Calculated properties

the aqueous half-reaction [GeF2(OH)2(H2O)2] + 2 H⁺ + 2 e⁻ ⇌ [GeF2(H2O)] + 3 H2O; DLPNO-CCSD(T)/CBS//B3LYP-D4 plus ωB97M-V/SMD solvation with no outer waters (remark: the same calculation in ωB97M-V/SMD missed its lab check; the method's mean absolute error on like measurements is 0.29 V); standard reduction potential on the SHE scale: 0.18 V